Computed values

| formula | symmetry | system | theory | remark | result |
|---|---|---|---|---|---|
| Sc6O5 | C2/m, #12 | neutral missing O atom (site 3 of 3), cell size N_atoms = 33 | LDA | - | density of states within about 0.4 eV of the Fermi level 0.492 states/eV per atom |
| Hf6TiMoC6N2 | Imm2 | - | r2SCAN | - | reflectance at 589 nm 32.72 %; refractive index at 589 nm 2.532; extinction coefficient at 589 nm 1.606; refractive index at 193 nm 2.202; extinction coefficient at 193 nm 1.955 |
| LaGaAl3 | I4mm, #107 | (1 0 0)-oriented surface, 6.4 Å thick film | LDA | doubtful: it includes the strain energy of another functional's geometry | surface energy 1.1 J/m² |
| IrNiSi | P4/nmm | - | PBEsol+DMFT | - | calculated band gap 0.0 eV |